Simulation summary

cubic CsSnI3 in Pm-3m, No. 221 | SevenNet-0+D3(BJ) (machine-learned potential) | longitudinal acoustic velocity (polycrystalline average) 2.386 km s⁻¹ | polycrystalline transverse sound velocity 1.284 km s⁻¹ | Debye temperature ΘD from the average sound velocity 118.5 K
L12 LaPd3 in Pm-3m | PBEsol | longitudinal acoustic velocity (polycrystalline average) 4.364 km s⁻¹ | polycrystalline transverse sound velocity 2.243 km s⁻¹ | Debye temperature ΘD from the average sound velocity 286.1 K
antiperovskite Sc3BIn in Pm-3m, No. 221 | PET-OMAD-S (machine-learned potential) | longitudinal acoustic velocity (polycrystalline average) 5.636 km s⁻¹ | polycrystalline transverse sound velocity 3.294 km s⁻¹ | Debye temperature ΘD from the average sound velocity 401.1 K
rock-salt ScN in Fm-3m, No. 225 | PW91 | longitudinal acoustic velocity (polycrystalline average) 9.826 km s⁻¹ | polycrystalline transverse sound velocity 6.070 km s⁻¹ | Debye temperature ΘD from the average sound velocity 883.0 K [experimental value: Debye temperature 721 K]
CdTe (cadmium telluride) | SevenNet-0 (machine-learned potential) | longitudinal acoustic velocity (polycrystalline average) 2.952 km s⁻¹ | polycrystalline transverse sound velocity 1.353 km s⁻¹ | Debye temperature ΘD from the average sound velocity 137.0 K [experimental value: longitudinal speed of sound 3.4 km/s (zincblende, 300 K), transverse speed of sound 1.7 km/s (zincblende, 300 K), Debye temperature 162.7 K (single crystal, from elastic constants)]
FeCo3 in Pm-3m | EAM (force field) | longitudinal acoustic velocity (polycrystalline average) 5.157 km s⁻¹ | polycrystalline transverse sound velocity 2.425 km s⁻¹ | Debye temperature ΘD from the average sound velocity 362.5 K
MnPt3 intermetallic in Pm-3m, No. 221, on the lattice of MnNi3 | PET-OMat-S (machine-learned potential) | longitudinal acoustic velocity (polycrystalline average) 7.263 km s⁻¹ | polycrystalline transverse sound velocity 3.474 km s⁻¹ | Debye temperature ΘD from the average sound velocity 519.1 K
Cu in Fm-3m | CHGNet 0.3.0 (machine-learned potential) | longitudinal acoustic velocity (polycrystalline average) 4.877 km s⁻¹ | polycrystalline transverse sound velocity 1.867 km s⁻¹ | Debye temperature ΘD from the average sound velocity 276.7 K [experimental value: longitudinal speed of sound 4.76 km/s (293 K, ultrasonic), transverse speed of sound 2260 m/s, or 2.26 km/s (mean value), Debye temperature 340 K (approximate value)]
filled skutterudite SrOs4Sb12 | PET-OMAD-S (machine-learned potential) | longitudinal acoustic velocity (polycrystalline average) 3.979 km s⁻¹ | polycrystalline transverse sound velocity 2.130 km s⁻¹ | Debye temperature ΘD from the average sound velocity 246.0 K
rock-salt TiC | PET-MAD-S 1.6 (machine-learned potential) | longitudinal acoustic velocity (polycrystalline average) 9.994 km s⁻¹ | polycrystalline transverse sound velocity 6.053 km s⁻¹ | Debye temperature ΘD from the average sound velocity 916.9 K [experimental value: longitudinal speed of sound 10.09 km/s (ceramic, 96% dense, pulse-echo ultrasonic), transverse speed of sound 6.1 km/s (ceramic, 96% dense, pulse-echo ultrasonic), Debye temperature 845 K (calorimetric, per gram-atom basis, average or preferred value, low-temperature heat capacity)]
In3AlN4 (indium aluminum nitride) in Pm, No. 6 | r2SCAN | longitudinal acoustic velocity (polycrystalline average) 6.260 km s⁻¹ | polycrystalline transverse sound velocity 3.307 km s⁻¹ | Debye temperature ΘD from the average sound velocity 455.1 K
zinc-blende SiGe | PBEsol | longitudinal acoustic velocity (polycrystalline average) 6.341 km s⁻¹ | polycrystalline transverse sound velocity 3.801 km s⁻¹ | Debye temperature ΘD from the average sound velocity 450.6 K
Ru2AsSi in Fm-3m, No. 225 | SevenNet-l3i5 (machine-learned potential) | longitudinal acoustic velocity (polycrystalline average) 5.010 km s⁻¹ | polycrystalline transverse sound velocity 1.336 km s⁻¹ | Debye temperature ΘD from the average sound velocity 190.6 K
CuAu-ordered GaAlN2 | PBE | longitudinal acoustic velocity (polycrystalline average) 8.445 km s⁻¹ | polycrystalline transverse sound velocity 4.882 km s⁻¹ | Debye temperature ΘD from the average sound velocity 721.1 K
cubic GeSe | PBE+SOC | longitudinal acoustic velocity (polycrystalline average) 4.588 km s⁻¹ | polycrystalline transverse sound velocity 2.802 km s⁻¹ | Debye temperature ΘD from the average sound velocity 325.2 K
CoZnCr4O8 (cobalt zinc chromium oxide) in F-43m, No. 216 | rigid-ion Morse (force field) | longitudinal acoustic velocity (polycrystalline average) 7.467 km s⁻¹ | polycrystalline transverse sound velocity 3.837 km s⁻¹ | Debye temperature ΘD from the average sound velocity 584.5 K
BaSrNb2O6 (barium strontium niobium oxide) in Fm-3m, No. 225 | MACE-MPA-0 (machine-learned potential) | longitudinal acoustic velocity (polycrystalline average) 6.554 km s⁻¹ | polycrystalline transverse sound velocity 3.468 km s⁻¹ | Debye temperature ΘD from the average sound velocity 479.6 K
KBr (potassium bromide) in Fm-3m, No. 225, on the lattice of KI | SevenNet-0+D3(BJ) (machine-learned potential) | longitudinal acoustic velocity (polycrystalline average) 1.908 km s⁻¹ | polycrystalline transverse sound velocity 0.967 km s⁻¹ | Debye temperature ΘD from the average sound velocity 91.93 K [experimental value: unstrained KBr (NaCl structure, Fm-3m): transverse speed of sound 1.685 km/s (polycrystal, derived from elastic constants and density, VRH average); unstrained KBr (cubic, Fm-3m): Debye temperature 174 K; unstrained KBr (rock salt, Fm-3m): longitudinal speed of sound 3.051 km/s (single crystal, 300 K, Hill average of single-crystal constants, ultrasonic pulse)]
B2 CoFe in Pm-3m, No. 221 | MACE-MPA-0 (machine-learned potential) | longitudinal acoustic velocity (polycrystalline average) 6.648 km s⁻¹ | polycrystalline transverse sound velocity 3.697 km s⁻¹ | Debye temperature ΘD from the average sound velocity 540.6 K
Na2O in Fm-3m | PET-OMAD-S (machine-learned potential) | longitudinal acoustic velocity (polycrystalline average) 6.052 km s⁻¹ | polycrystalline transverse sound velocity 3.512 km s⁻¹ | Debye temperature ΘD from the average sound velocity 479.5 K
MnTe (manganese telluride) in Fm-3m, No. 225 | MACE-MPA-0 (machine-learned potential) (remark: not the ground state) | longitudinal acoustic velocity (polycrystalline average) 3.571 km s⁻¹ | polycrystalline transverse sound velocity 2.037 km s⁻¹ | Debye temperature ΘD from the average sound velocity 232.8 K [experimental value: MnTe (hexagonal, P63/mmc): longitudinal speed of sound 3.42 km/s (82 K, in 40 kOe magnetic field), transverse speed of sound 1.83 km/s (81 K, in 40 kOe magnetic field), Debye temperature 160 K]
TiMoCo4 intermetallic in F-43m, No. 216 | SevenNet-l3i5 (machine-learned potential) | longitudinal acoustic velocity (polycrystalline average) 6.588 km s⁻¹ | polycrystalline transverse sound velocity 3.282 km s⁻¹ | Debye temperature ΘD from the average sound velocity 475.8 K
beta-MgPd3 | EAM (force field) | longitudinal acoustic velocity (polycrystalline average) 4.359 km s⁻¹ | polycrystalline transverse sound velocity 1.825 km s⁻¹ | Debye temperature ΘD from the average sound velocity 243.9 K
rock-salt AgCl in Fm-3m, No. 225 | PET-OMAD-S (machine-learned potential) | longitudinal acoustic velocity (polycrystalline average) 3.297 km s⁻¹ | polycrystalline transverse sound velocity 1.163 km s⁻¹ | Debye temperature ΘD from the average sound velocity 144.6 K [experimental value: longitudinal speed of sound 3.114 km/s (rock salt, 295 K, Hill average of single-crystal elastic constants, ultrasonic pulse), transverse speed of sound 1.194 km/s (rock salt, 295 K, Hill average of single-crystal elastic constants, ultrasonic pulse), Debye temperature 180 K (calorimetric, fit at T near theta/2)]